At the ωB97M-V/SMD//B3LYP-D4 with no outer waters level, [Au(SO₃)₂]3- (solvent: water) (linear, singlet, ligand bound by 2 S; ligand, in any protonation state: sulfite) shows a ligand S–Au Wiberg bond order of 0.41.

According to r2SCAN+rVV10, the reaction H* + H* → H2(g) (recombinative desorption) at two neighbouring atoms of a step's edge (Si-H and Si-H) on hydrogen-covered (000-1) face of 4H-SiC with bilayer-high surface steps (2.62 nm² surface cell) (remark: not checked against measurements) has a reaction energy, final state = products on the surface before desorption of 3.09 eV.

At the r2SCAN level, an O atom (neighbours In at 2.10 Å (which has 5 O), In at 2.12 Å (5 O), In at 2.13 Å (5 O); 2.85 Å from the defect) at an O vacancy (charge +2; the missing O was bonded to 1 In, 1 Ga and 1 Zn; nearest metals Zn at 2.3 Å, In at 2.6 Å, Ga at 2.7 Å, Zn at 3.2 Å and In at 3.4 Å) in amorphous InGaZnO4 (remark: not checked against measurements; a learned potential made the glass; without the cell's charged background, about 0.2 eV higher per unit of positive charge; with the core hole its sign may differ) shows an initial-state O 1s core-level binding energy shift relative to the O average in the defect-free film of 0.23 eV and an initial-state O 1s core-level binding energy shift relative to the same atom in the defect-free structure of 0.62 eV.

According to scalar-relativistic r2SCAN, a neutral O atom interacting with a neutral Cl atom in vacuum (lowest-lying state found, classical elastic scattering, repulsive part of the interaction, O initially at rest, vs. Cl lab kinetic energy) (remark: not checked against measurements) has a nuclear stopping cross-section εn at an incident energy of 322 eV of 277 eV Å², a nuclear stopping cross-section εn at an incident energy of 965 eV of 494 eV Å², a nuclear stopping cross-section εn at an incident energy of 3216 eV of 696 eV Å² and a nuclear stopping cross-section εn at an incident energy of 9647 eV of 828 eV Å².

At the ωB97M-V//ωB97X-D3(BJ) level, gaseous ZrF4(PH3) (name: tetrafluoro(phosphine)zirconium) shows a proportion of Zr 4d character in the extra electron's orbital in the optimised anion structure of 43 %, a proportion of H 1s character in the extra electron's orbital in the optimised anion structure of 18 %, a proportion of P 3p character in the extra electron's orbital in the optimised anion structure of 13 %, a proportion of F 2p character in the extra electron's orbital in the optimised anion structure of 7 %, a proportion of Zr 5s character in the extra electron's orbital in the optimised anion structure of 5 % and an added-electron orbital character not attributable to occupied free-atom shells (geometry-optimized anion) of 13 %.

According to r2SCAN, Zr3In (Pm-3m) has a lattice constant a of 4.466 Å. Measurements on Zr3In (Pm-3m) find a = 4.46 Å (L1_2).

According to PBE0-D3(BJ)//ωB97X-D3(BJ), the product complex of the gas-phase silylation NbI5 + Si2H6 → Nb(SiH3)I4 + SiH3I (singlet) (remark: not checked against measurements) has an enthalpy minus the summed enthalpies of the isolated reactants, all at 298 K of -15.5 kJ/mol.

According to transition-state theory on r2SCAN+rVV10, the reaction [C4H10O3P]H* + HfCl4 → [C4H10O3P]HfCl3* + HCl at a full inhibitor layer of butylphosphonic acid (bound by BuPO3H2 + OH* → PC4H10O3* + H2O; 3.4 per nm²), less one molecule per cell, on amorphous TiO2 with 4.1 OH per nm² (1.46 nm² cell, gas at 10 Pa) (remark: not checked against measurements; an unconfirmed saddle; one patch of a glass that a learned potential made; the reference layer relaxed to a lower form; with estimated vibrations) has an Arrhenius parameter Ea for the rate constant from the adsorbed state at 250 °C of 0.71 eV, a lg(A/s⁻¹) for the forward reaction of the adsorbed reactant, T = 250 °C of 13.1, a common logarithm of the forward reaction rate coefficient (per second, from the adsorbed state) at 250 °C of 6.2, a log kb (base 10, backward reaction, s⁻¹) at 250 °C of 11.8 and a base-10 logarithm of the reactive sticking coefficient, 250 °C of 0.0.

According to rev-vdW-DF2, the reaction Ir(MeCp)(cod)* → Ir(cod)* + (MeCp)* on Ir(111) precovered with 0.6 (MeCp) per nm² (1.61 nm² cell, cod: 1,5-cyclooctadiene) (remark: the saddle is mainly another motion than the bond's breaking) has a TS Ir···C distance (bond cleavage) of 2.27 Å, an abs(ν_imag) at the TS, rigid slab of 60 cm⁻¹, a net atomic Bader charges summed over the adsorbate in the transition state of 0.32 e and a change in forward activation energy on including zero-point energy of -0.13 eV.

At the harmonic transition-state theory on rev-vdW-DF2 level, CoH(PF₃)* dissociation to Co(PF₃)* + H* on the CoAl(110) surface exposing both Al and Co (remark: this method missed its lab check on barriers; a ligand is bound by another atom than usual; the program warned about an electronic state) shows a log10 k_fwd (s⁻¹) at 200 °C of 12.2, a log10 k_fwd (s⁻¹) at 300 °C of 12.5 and a log10 k_fwd (s⁻¹) at 400 °C of 12.7.

At the r2SCAN level, tantalum metal (Ta) (Im-3m) (under uniaxial strain perpendicular to (100), in-plane lattice parameters fixed) (remark: past the first instability in r2SCAN) shows a true stress at 57% tensile strain of 35.5 GPa, a true stress at 60% tensile strain of 35.3 GPa, a true stress at 63% tensile strain of 35.2 GPa, a true stress at 66% tensile strain of 35.1 GPa and a true stress at 69% tensile strain of 35.0 GPa.

At the harmonic transition-state theory on optB88-vdW//rev-vdW-DF2 level, the reaction N2H4* → NH2NH* + H* on Mo(110) precovered with 2.3 (Cp) per nm² (1.75 nm² cell) (remark: the same calculation in rev-vdW-DF2 missed its lab check on clean surfaces' barriers; the barrier may be too high, as the path starts above the reactants' lowest state; any barrier to entering the layer is left out) shows a log10 of the unblocked reaction probability per gas-surface encounter at 300 °C (no blocking by the layer) of 0.0.